TeSeO6 (R-3), +2.4% uniaxial strain along [0001] | r2SCAN+D3(BJ)-ATM | εs 17.5
Rb2MgCl4 (I4/mmm) | DFT (PBEsol) | εs 7.8